Simulation summary

gaseous ZrF2Cl⁻, singlet, anion of: chlorodifluorozirconium | B2GP-PLYP-D3(BJ)//ωB97X-D3(BJ) | triplet energy relative to the singlet (without ZPE) 0.43 eV
amorphous indium zinc oxide with an atomic In:Zn ratio of 1:3, O atom (bonded to 4 Zn; 3.80 Å from the defect) at an O vacancy holding one H (charge -1; as H on metal; the missing O was bonded to 1 In and 3 Zn; nearest metals Zn at 1.9 Å, Zn at 2.0 Å, Zn at 2.1 Å, In at 2.1 Å and Zn at 3.0 Å) | LAK on r2SCAN geometries (remark: such values missed their lab check; a learned potential made the glass; it may ionize in a larger cell; metals trap two of the electrons, and in HSE06 such forms are almost never as stable as charge +1; the sign means little, as η is near 1) | ¹⁷O quadrupole coupling constant (C_Q) -2.29 MHz
the reaction HCl* → Cl* + H* on Rh(111) precovered with 6.0 N per nm², 1.01 nm² cell | r2SCAN+rVV10//rev-vdW-DF2 (remark: not checked against measurements; the layer rearranges into a lower form than its reference; the layer has a lower arrangement that the search missed; the slab's lower magnetic state isn't used) | surface reaction energy ΔE, each adsorbate in its own cell -0.75 eV
OsSi (space group Pm-3m, No. 221) | r²SCAN (remark: not checked against measurements) | A_FS (sum of spin-up and spin-down) 19.0 Å⁻² | mean Fermi velocity v_F 12.7 ×10⁵ m/s | N(E_F) 0.128 states/(eV atom)